Crystal, Space group, Theory, Result
BaCuGe, P-6m2, DFT (PBEsol), logarithmic mean energy of the phonons that couple 10.2 meV; London penetration depth without defects 60 nm; coherence length without defects 221 nm; spread of the superconducting gap over the Fermi surface 45 %; product of λ and the phonons' mean square energy 88 meV²
Ti₂TaN, R3̄m, DFT (PBEsol), logarithmic mean energy of the phonons that couple 16.3 meV; London penetration depth without defects 56 nm; coherence length without defects 321 nm; spread of the superconducting gap over the Fermi surface 56 %; product of λ and the phonons' mean square energy 406 meV²
Ti2InN, R-3m, DFT (PBEsol), logarithmic mean energy of the phonons that couple 24.8 meV; London penetration depth without defects 76 nm; coherence length without defects 66 nm; spread of the superconducting gap over the Fermi surface 128 %; product of λ and the phonons' mean square energy 613 meV²
Th₂PbSb, R3̄m, DFT (PBEsol), logarithmic mean energy of the phonons that couple 9.9 meV; product of λ and the phonons' mean square energy 35 meV²
LaCoGe3, I4mm, DFT (PBEsol), logarithmic mean energy of the phonons that couple 17.2 meV; product of λ and the phonons' mean square energy 105 meV²; thermodynamic critical field at 0 K 0 mT
SrPtH₃, I4/mcm, DFT (PBEsol), logarithmic mean energy of the phonons that couple 34.6 meV; London penetration depth without defects 49 nm; coherence length without defects 924 nm; spread of the superconducting gap over the Fermi surface 61 %; product of λ and the phonons' mean square energy 2916 meV²
K₂Pb₇, P3̄m1, DFT (PBEsol), logarithmic mean energy of the phonons that couple 2.9 meV; London penetration depth without defects 85 nm; coherence length without defects 90 nm; spread of the superconducting gap over the Fermi surface 19 %; product of λ and the phonons' mean square energy 30 meV²
YTh₃C₃O, Pm3̄m, DFT (PBEsol), logarithmic mean energy of the phonons that couple 27.3 meV; London penetration depth without defects 81 nm; coherence length without defects 41 nm; spread of the superconducting gap over the Fermi surface 36 %; product of λ and the phonons' mean square energy 753 meV²
Pt5InP, P4/mmm, DFT (PBEsol), logarithmic mean energy of the phonons that couple 11.5 meV; product of λ and the phonons' mean square energy 44 meV²
ScBeSi, P6̄m2, DFT (PBEsol), logarithmic mean energy of the phonons that couple 32.8 meV; product of λ and the phonons' mean square energy 401 meV²
SrIr2SiP, I4mm, DFT (PBEsol), logarithmic mean energy of the phonons that couple 20.0 meV; product of λ and the phonons' mean square energy 225 meV²
SrSnP, P4/nmm, DFT (PBEsol), logarithmic mean energy of the phonons that couple 9.2 meV; London penetration depth without defects 58 nm; coherence length without defects 1361 nm; product of λ and the phonons' mean square energy 79 meV²
Ag₃GeTe₄, I4̄2m, DFT (PBEsol), logarithmic mean energy of the phonons that couple 5.9 meV; product of λ and the phonons' mean square energy 40 meV²
RaAuH₂, I4/mcm, DFT (PBEsol), logarithmic mean energy of the phonons that couple 14.5 meV; London penetration depth without defects 60 nm; coherence length without defects 138 nm; spread of the superconducting gap over the Fermi surface 50 %; product of λ and the phonons' mean square energy 3453 meV²
MoP, P6₃/mmc, DFT (PBEsol), logarithmic mean energy of the phonons that couple 23.0 meV; London penetration depth without defects 42 nm; coherence length without defects 577 nm; spread of the superconducting gap over the Fermi surface 83 %; product of λ and the phonons' mean square energy 338 meV²
LiScIrGa, F4̄3m, DFT (PBEsol), logarithmic mean energy of the phonons that couple 15.1 meV; London penetration depth without defects 51 nm; coherence length without defects 233 nm; spread of the superconducting gap over the Fermi surface 12 %; product of λ and the phonons' mean square energy 242 meV²